First-principles data

1. Pt2NbS6 in No. 12: rVV10 mean distance from the Nb site to its 6 nearest neighbours 2.513 Å